Calculated properties

1. Ca2Sn2Se5 (Cmc21): r2SCAN+rVV10 shifted to the HSE06 gap long-wavelength refractive index 2.97, electronic contribution to the dielectric constant 8.79, index of refraction at 589 nm 3.07, double refraction at long wavelengths 0.123, birefringence at a wavelength of 589 nm 0.271, direct absorption edge (α = 1 μm⁻¹) 1.00 eV
2. C3H7ClN8 (P-1): r2SCAN+rVV10 formation energy -0.09 eV per atom
3. Hg3OCl2 (P-1): r2SCAN+rVV10 valence-band separation E_v1 − E_v2 0.24 eV
4. La2YAu (Imm2): r2SCAN La 5d PDOS at E_F (states/eV/La atom) 1.14, La 4f PDOS at E_F (states/eV/La atom) 0.13, Y 4d PDOS at E_F (states/eV/Y atom) 1.15, Au 5d PDOS at E_F (states/eV/Au atom) 0.15